monoclinic HfO2 (space group P21/c), F on O's site next to Nb on Hf's site, charge +1, spin 1/2, on the O site with 3 Hf at a mean 2.08 Å, about C1 symmetry, nucleus: O with 1 Nb at 2.08 Å and 3 Hf at 2.17 to 2.28 Å, 2.08 Å from the atom with the most spin by PBEsol on HSE06 geometries → isotropic ¹⁷O hyperfine coupling a 2.96 MHz, axial ¹⁷O hyperfine coupling b (A∥ = a + 2b) -4.14 MHz, quadrupole coupling eQVzz/h of ¹⁷O -1.55 MHz, net spin on the atom (in its Voronoi cell) 0.034 electrons
α-aluminum(III) oxide, nearest-neighbor Ga_Al–Cu_i pair, charge +3, spin 1, about C1 symmetry, nucleus: O with 4 Al at 1.91 to 2.12 Å and 1 Cu at 1.92 Å, 1.92 Å from the atom with the most spin, the higher in isotropic coupling's size of 2 such by PBEsol on HSE06 geometries → isotropic ¹⁷O hyperfine coupling a -15.2 MHz, axial ¹⁷O hyperfine coupling b (A∥ = a + 2b) -14.7 MHz, quadrupole coupling eQVzz/h of ¹⁷O -3.42 MHz, net spin on the atom (in its Voronoi cell) 0.165 electrons